First-principles data

Within r²SCAN+rVV10, NaFeO6I (P312, #149) (remark: doubtful) is found to have a m_e* of 3.84 m_e.
The (110) surface of Pd2ZnIn (Fm-3m) (11.1 Å film) was studied in hybrid DFT (HSE06), where its E_vac − E_F equals 4.53 eV.
Within DFT (PBEsol), Hf substituting for Y in CsYZnTe3 (Cmcm) (1 in 6) is found to have a ΔE_sub of 2.48 eV.
Within DD-r²SCANH, Cs2K2CdP2 (R-3m, #166) is found to have a calculated band gap E_g of 1.86 eV.
Within DFT (PBEsol), the (100) surface plane of Cs2PdI2Cl4 (I4/mmm, #139) (d_slab = 4.0 Å) is found to have an EA of 5.02 eV.
Within DFT (PBEsol), LaRhSn3 (I4mm, #107) is found to have a calculated band gap E_g of 0.00 eV.
Within rev-vdW-DF2, ordered Bi4Se0.5S2.5 (C2/m, #12) is found to have a ΔH_f of -0.31 eV atom⁻¹.
The (100) surface plane of SrFeCoSi2 (I-4m2, #119) (d_slab = 11.9 Å) was studied in DFT (r2SCAN) (remark: doubtful), where its surface energy σ equals 1.40 J m⁻².